- Ta3Fe3Co3ZnAl2 (Imm2), double counting: fixed, bands: pbesol, kelvin: 600: PBEsol+DMFT at 600 K with a fixed double counting, paramagnetic DMFT gap in the paramagnetic phase 0.0 eV, m*/m_band (DMFT) 1.64, coefficient of the T-linear electronic heat capacity per formula unit in DMFT 49.7 mJ/(mol K²), largest long-lived local moment of the paramagnet along a single axis from dynamical mean-field theory 0.43 μB, maximum DMFT instantaneous local moment √⟨m_z²⟩ 1.70 μB
- hexagonal Fe7B3 (#186), double counting: fixed, bands: r2scan, kelvin: 600: r²SCAN+DMFT at 600 K with a fixed double counting, paramagnetic DMFT gap in the paramagnetic phase 0.0 eV
- Fe2TiGa (I4/mmm), double counting: fixed, bands: r2scan, kelvin: 600: r²SCAN+DMFT at 600 K with a fixed double counting, paramagnetic DMFT gap in the paramagnetic phase 0.0 eV, largest long-lived local moment of the paramagnet along a single axis from dynamical mean-field theory 0.60 μB
- V6NiGe (Pm-3), double counting: fixed, bands: r2scan, kelvin: 600: r²SCAN+DMFT at 600 K with a fixed double counting, paramagnetic DMFT gap in the paramagnetic phase 0.0 eV, m*/m_band (DMFT) 1.34, coefficient of the T-linear electronic heat capacity per formula unit in DMFT 51.5 mJ/(mol K²), largest long-lived local moment of the paramagnet along a single axis from dynamical mean-field theory 0.34 μB, maximum DMFT instantaneous local moment √⟨m_z²⟩ 1.86 μB
- hexagonal Hf2Mn3Al (#194), double counting: fixed, bands: pbesol, kelvin: 600: PBEsol+DMFT at 600 K with a fixed double counting, paramagnetic DMFT gap in the paramagnetic phase 0.0 eV, m*/m_band (DMFT) 1.53, coefficient of the T-linear electronic heat capacity per formula unit in DMFT 17.6 mJ/(mol K²), largest long-lived local moment of the paramagnet along a single axis from dynamical mean-field theory 0.53 μB, maximum DMFT instantaneous local moment √⟨m_z²⟩ 2.08 μB
- tetragonal Nb2B (#140): PBEsol+DMFT at 600 K with a fixed double counting, paramagnetic DMFT gap in the paramagnetic phase 0.0 eV, m*/m_band (DMFT) 1.08, coefficient of the T-linear electronic heat capacity per formula unit in DMFT 4.5 mJ/(mol K²), maximum DMFT instantaneous local moment √⟨m_z²⟩ 1.70 μB, largest long-lived local moment of the paramagnet along a single axis from dynamical mean-field theory 0.05 μB
- trigonal Mg3Co2Ru (#164), double counting: fixed, bands: r2scan, kelvin: 600: r²SCAN+DMFT at 600 K with a fixed double counting, paramagnetic DMFT gap in the paramagnetic phase 0.0 eV, largest long-lived local moment of the paramagnet along a single axis from dynamical mean-field theory 0.84 μB, maximum DMFT instantaneous local moment √⟨m_z²⟩ 1.51 μB
- cubic Mn2TiGe (#225), double counting: fixed, bands: pbesol, kelvin: 600: PBEsol+DMFT at 600 K with a fixed double counting, paramagnetic DMFT gap in the paramagnetic phase 0.0 eV, m*/m_band (DMFT) 2.64, coefficient of the T-linear electronic heat capacity per formula unit in DMFT 35.1 mJ/(mol K²), largest long-lived local moment of the paramagnet along a single axis from dynamical mean-field theory 1.36 μB, maximum DMFT instantaneous local moment √⟨m_z²⟩ 2.38 μB
- tetragonal CaFeZnAs2 (#129), double counting: fixed, bands: r2scan, kelvin: 600: r²SCAN+DMFT at 600 K with a fixed double counting, paramagnetic DMFT gap in the paramagnetic phase 0.0 eV, largest long-lived local moment of the paramagnet along a single axis from dynamical mean-field theory 1.09 μB, maximum DMFT instantaneous local moment √⟨m_z²⟩ 2.11 μB
- cubic Ti3Mn3C (#227), double counting: fixed, bands: r2scan, kelvin: 600: r²SCAN+DMFT at 600 K with a fixed double counting, paramagnetic DMFT gap in the paramagnetic phase 0.0 eV, m*/m_band (DMFT) 1.36, coefficient of the T-linear electronic heat capacity per formula unit in DMFT 23.6 mJ/(mol K²), largest long-lived local moment of the paramagnet along a single axis from dynamical mean-field theory 0.43 μB, maximum DMFT instantaneous local moment √⟨m_z²⟩ 2.03 μB
- tetragonal ScTa2Mo2Co10Zn5 (#139), double counting: fixed, bands: pbesol, kelvin: 600: PBEsol+DMFT at 600 K with a fixed double counting, paramagnetic DMFT gap in the paramagnetic phase 0.0 eV, m*/m_band (DMFT) 1.63, coefficient of the T-linear electronic heat capacity per formula unit in DMFT 105.2 mJ/(mol K²), largest long-lived local moment of the paramagnet along a single axis from dynamical mean-field theory 0.40 μB, maximum DMFT instantaneous local moment √⟨m_z²⟩ 1.75 μB
- tetragonal Co6ZnAl (#123), double counting: fixed, bands: r2scan, kelvin: 600: r²SCAN+DMFT at 600 K with a fixed double counting, paramagnetic DMFT gap in the paramagnetic phase 0.0 eV, largest long-lived local moment of the paramagnet along a single axis from dynamical mean-field theory 1.17 μB, maximum DMFT instantaneous local moment √⟨m_z²⟩ 1.69 μB
- Ba3Fe4Zn2As4P2 (I4/mmm), double counting: fixed, kelvin: 600: PBEsol+DMFT at 600 K with a fixed double counting, paramagnetic DMFT gap in the paramagnetic phase 0.0 eV, m*/m_band (DMFT) 2.10, coefficient of the T-linear electronic heat capacity per formula unit in DMFT 36.5 mJ/(mol K²), largest long-lived local moment of the paramagnet along a single axis from dynamical mean-field theory 1.00 μB, maximum DMFT instantaneous local moment √⟨m_z²⟩ 2.08 μB
- tetragonal cobalt(II) sulfide, double counting: fixed, bands: r2scan, kelvin: 600: r²SCAN+DMFT at 600 K with a fixed double counting, paramagnetic DMFT gap in the paramagnetic phase 0.0 eV, m*/m_band (DMFT) 1.39, coefficient of the T-linear electronic heat capacity per formula unit in DMFT 7.5 mJ/(mol K²), largest long-lived local moment of the paramagnet along a single axis from dynamical mean-field theory 0.24 μB, maximum DMFT instantaneous local moment √⟨m_z²⟩ 1.46 μB
- MgFe2Ni3Sb3 (I-4m2): r²SCAN+DMFT at 600 K with a fixed double counting, paramagnetic DMFT gap in the paramagnetic phase 0.0 eV, maximum DMFT instantaneous local moment √⟨m_z²⟩ 2.82 μB, largest long-lived local moment of the paramagnet along a single axis from dynamical mean-field theory 2.64 μB
- cubic V2CrAl (#216), double counting: fixed, bands: pbesol, kelvin: 600: PBEsol+DMFT at 600 K with a fixed double counting, paramagnetic DMFT gap in the paramagnetic phase 0.0 eV, m*/m_band (DMFT) 2.10, coefficient of the T-linear electronic heat capacity per formula unit in DMFT 43.2 mJ/(mol K²), largest long-lived local moment of the paramagnet along a single axis from dynamical mean-field theory 1.34 μB, maximum DMFT instantaneous local moment √⟨m_z²⟩ 2.52 μB
- tetragonal Ba2V3MoAs4 (#129), double counting: fixed, bands: pbesol, kelvin: 600: PBEsol+DMFT at 600 K with a fixed double counting, paramagnetic DMFT gap in the paramagnetic phase 0.0 eV, m*/m_band (DMFT) 1.68, coefficient of the T-linear electronic heat capacity per formula unit in DMFT 32.5 mJ/(mol K²), largest long-lived local moment of the paramagnet along a single axis from dynamical mean-field theory 0.75 μB, maximum DMFT instantaneous local moment √⟨m_z²⟩ 2.04 μB
- tetragonal Cu7NiAl8S16 (#115), double counting: fixed, bands: pbesol, kelvin: 600: PBEsol+DMFT at 600 K with a fixed double counting, paramagnetic DMFT gap in the paramagnetic phase 1.3 eV, largest long-lived local moment of the paramagnet along a single axis from dynamical mean-field theory 0.91 μB, maximum DMFT instantaneous local moment √⟨m_z²⟩ 1.03 μB
- rhombohedral Rb6Ti7Te14 (#148), double counting: fixed, bands: r2scan, kelvin: 600: r²SCAN+DMFT at 600 K with a fixed double counting, paramagnetic DMFT gap in the paramagnetic phase 0.0 eV, largest long-lived local moment of the paramagnet along a single axis from dynamical mean-field theory 0.75 μB, maximum DMFT instantaneous local moment √⟨m_z²⟩ 1.59 μB
- CrNb11O12 (I4/mmm), double counting: fixed, bands: r2scan, kelvin: 600: r²SCAN+DMFT at 600 K with a fixed double counting, paramagnetic DMFT gap in the paramagnetic phase 0.0 eV, m*/m_band (DMFT) 1.48, coefficient of the T-linear electronic heat capacity per formula unit in DMFT 34.3 mJ/(mol K²), largest long-lived local moment of the paramagnet along a single axis from dynamical mean-field theory 1.81 μB, maximum DMFT instantaneous local moment √⟨m_z²⟩ 2.38 μB
- fct iron platinum, u: 2.1, j: 0.82, double counting: fixed, bands: r2scan, kelvin: 600: r²SCAN+DMFT at 600 K with U = 2.1 eV, J = 0.82 eV and a fixed double counting, paramagnetic DMFT gap in the paramagnetic phase 0.0 eV, largest long-lived local moment of the paramagnet along a single axis from dynamical mean-field theory 2.27 μB, maximum DMFT instantaneous local moment √⟨m_z²⟩ 2.70 μB
- orthorhombic KFe2Sb2 (#65), double counting: fixed, bands: r2scan, kelvin: 600: r²SCAN+DMFT at 600 K with a fixed double counting, paramagnetic DMFT gap in the paramagnetic phase 0.0 eV, largest long-lived local moment of the paramagnet along a single axis from dynamical mean-field theory 1.85 μB, maximum DMFT instantaneous local moment √⟨m_z²⟩ 2.42 μB
- Ba2NiZn2P3 (P63/mmc), double counting: fixed, kelvin: 600: PBEsol+DMFT at 600 K with a fixed double counting, paramagnetic DMFT gap in the paramagnetic phase 0.0 eV, m*/m_band (DMFT) 1.70, coefficient of the T-linear electronic heat capacity per formula unit in DMFT 16.0 mJ/(mol K²), largest long-lived local moment of the paramagnet along a single axis from dynamical mean-field theory 0.30 μB, maximum DMFT instantaneous local moment √⟨m_z²⟩ 0.98 μB
- tetragonal Cr2Th3N6 (#139), u: 5.4, double counting: following, bands: pbesol, kelvin: 600: PBEsol+DMFT at 600 K with U = 5.4 eV, paramagnetic DMFT gap in the paramagnetic phase 0.0 eV, largest long-lived local moment of the paramagnet along a single axis from dynamical mean-field theory 1.77 μB, maximum DMFT instantaneous local moment √⟨m_z²⟩ 2.45 μB
- cubic Nb3Al3C (#227): r²SCAN+DMFT at 600 K with a fixed double counting, paramagnetic DMFT gap in the paramagnetic phase 0.0 eV, m*/m_band (DMFT) 1.10, coefficient of the T-linear electronic heat capacity per formula unit in DMFT 6.5 mJ/(mol K²), maximum DMFT instantaneous local moment √⟨m_z²⟩ 1.70 μB, largest long-lived local moment of the paramagnet along a single axis from dynamical mean-field theory 0.00 μB
- alpha-dicobalt silicide, double counting: fixed, bands: pbesol, kelvin: 600: PBEsol+DMFT at 600 K with a fixed double counting, paramagnetic DMFT gap in the paramagnetic phase 0.0 eV, m*/m_band (DMFT) 1.60, coefficient of the T-linear electronic heat capacity per formula unit in DMFT 14.4 mJ/(mol K²), largest long-lived local moment of the paramagnet along a single axis from dynamical mean-field theory 0.30 μB, maximum DMFT instantaneous local moment √⟨m_z²⟩ 1.41 μB [measured: Co2Si (Pnma): band gap 0 eV (metallic, no gap)]
- L12 Co3Pt, u: 4.0, double counting: fixed, bands: r2scan, kelvin: 600: r²SCAN+DMFT at 600 K with U = 4 eV and a fixed double counting, paramagnetic DMFT gap in the paramagnetic phase 0.0 eV, largest long-lived local moment of the paramagnet along a single axis from dynamical mean-field theory 0.61 μB, maximum DMFT instantaneous local moment √⟨m_z²⟩ 1.57 μB
- orthorhombic Mn3SiC (#63), j: 0.72, double counting: fixed, bands: r2scan, kelvin: 600: r²SCAN+DMFT at 600 K with J = 0.72 eV and a fixed double counting, paramagnetic DMFT gap in the paramagnetic phase 0.0 eV, largest long-lived local moment of the paramagnet along a single axis from dynamical mean-field theory 1.63 μB, maximum DMFT instantaneous local moment √⟨m_z²⟩ 2.41 μB
- orthorhombic La2FeGe4 (#38), double counting: fixed, kelvin: 600: PBEsol+DMFT at 600 K with a fixed double counting, paramagnetic DMFT gap in the paramagnetic phase 0.0 eV, m*/m_band (DMFT) 2.10, coefficient of the T-linear electronic heat capacity per formula unit in DMFT 39.5 mJ/(mol K²), largest long-lived local moment of the paramagnet along a single axis from dynamical mean-field theory 1.30 μB, maximum DMFT instantaneous local moment √⟨m_z²⟩ 2.08 μB
- CoPd5Si3 (Amm2), double counting: fixed, bands: pbesol, kelvin: 600: PBEsol+DMFT at 600 K with a fixed double counting, paramagnetic DMFT gap in the paramagnetic phase 0.0 eV, m*/m_band (DMFT) 1.80, coefficient of the T-linear electronic heat capacity per formula unit in DMFT 26.8 mJ/(mol K²), largest long-lived local moment of the paramagnet along a single axis from dynamical mean-field theory 0.64 μB, maximum DMFT instantaneous local moment √⟨m_z²⟩ 1.47 μB
- orthorhombic La5CoGa2 (#55): PBEsol+DMFT at 600 K with a fixed double counting, paramagnetic DMFT gap in the paramagnetic phase 0.0 eV, m*/m_band (DMFT) 1.03, coefficient of the T-linear electronic heat capacity per formula unit in DMFT 13.4 mJ/(mol K²), instantaneous local moment (DFT+DMFT) 1.42 μB, long-lived local magnetic moment (DMFT) 0.09 μB
- rhombohedral NaCu2TiTe3 (#160), double counting: fixed, bands: r2scan, kelvin: 600: r²SCAN+DMFT at 600 K with a fixed double counting, paramagnetic DMFT gap in the paramagnetic phase 0.0 eV, largest long-lived local moment of the paramagnet along a single axis from dynamical mean-field theory 1.20 μB, maximum DMFT instantaneous local moment √⟨m_z²⟩ 1.78 μB